## amorphous In-Ga-Zn oxide (In:Ga:Zn = 3:1:2), O atom (bonded to 2 In and 1 Zn at 2.02 to 2.18 Å), defect-free, quenched sample 4
DFT-r2SCAN results
remark: such values missed their lab check; a learned potential made the glass
oxygen-17 quadrupolar coupling C_Q: 4.85 MHz
EFG tensor asymmetry: 0.22